Zr4AuGa (P4/mcc) was studied in DFT (r2SCAN), where its partial DOS of Zr 4d states at E<sub>F</sub> per eV and Zr atom equals 1.32, its partial DOS of Au 5d states at E<sub>F</sub> per eV and Au atom equals 0.12, its partial DOS of Ga 4s states at E<sub>F</sub> per eV and Ga atom equals 0.053 and its partial DOS of Ga 4p states at E<sub>F</sub> per eV and Ga atom equals 0.37.

SrAu<sub>2</sub>Sn<sub>2</sub> (I4/mmm, No. 139) was studied in DFT (r2SCAN), where its partial DOS of Sr 4d states at E<sub>F</sub> per eV and Sr atom equals 0.35, its partial DOS of Au 5d states at E<sub>F</sub> per eV and Au atom equals 0.10, its partial DOS of Sn 5s states at E<sub>F</sub> per eV and Sn atom equals 0.085 and its partial DOS of Sn 5p states at E<sub>F</sub> per eV and Sn atom equals 0.45.